Calculated properties

| compound | symmetry | system | functional | E(ε) − E(0) [meV/atom] | average in-plane stress (σxx + σyy)/2 (tensile > 0) [GPa] |
|---|---|---|---|---|---|
| hexagonal-diamond Ge | P63/mmc | +2.4% biaxial strain in the (0001) plane | Tersoff (force field) | 14.26 | 4.032 |